Crystal	Symmetry	Theory	Remark	Result	measured
L10 CoPd	-	PET-OMat-S (machine-learned potential)	-	volume per atom 13.3 Å³ per atom	-
lead cadmium selenide PbCdSe2	P3m1, No. 156	GGA-PBE	-	lattice parameter along the a axis 4.422 angstrom; lattice constant c 8.203 angstrom; mass per unit volume 5.709 g/cm^3; average distance from each atom to its closest neighbor 2.756 angstrom	-
tantalum(V) oxide (Ta2O5)	Pbam, No. 55	r²SCAN	doubtful: it includes the strain energy of another functional's geometry	formation enthalpy -2.99 eV atom⁻¹	Ta2O5 (β): formation enthalpy = -489 kcal/mol (powder, 298.15 K, combustion bomb calorimetry)
indium gallium aluminum antimonide InGaAlSb3	P3m1, No. 156	PBE0	-	theoretical lowest direct bandgap 1.271 eV	-